DFT results

Hf1 O2 (Pca2₁, no. 29), Sc–Sr complex (Sc_Hf–Sr_Hf) by HSE06 hybrid DFT -> E_bind (isolated defects minus complex) for EF at midgap -0.29 eV, E_bind (isolated defects minus complex) for EF at the CBM -0.29 eV, E_bind (isolated defects minus complex) for neutral pair from neutral constituents 0.68 eV